DFT results

When a neutral Ni vacancy (site 1 of 3) in Ni7B3 in P63mc (40-atom cell) is calculated with HSE, the density of states within about 0.4 eV of the Fermi energy is 0.327 states/eV per atom.
We ran HSE on P replacing As (P<sub>As</sub>) in Zr<sub>6</sub>FeAs<sub>2</sub> in P-62m, #189 (sublattice concentration 1/6) and found that its density of states within about 0.4 eV of the Fermi energy is 0.677 states/eV per atom.